DFT results

DFT (PBEsol) predicts that a sheet of Sn2GeBi3Sb3Se12 (remark: doubtful: the cell and its end members may not have kept one structure) has a mixing enthalpy ΔH_mix with respect to GeBiSbSe₄ and SnBiSbSe₄ in the same 2D structure of -1.296 meV per atom.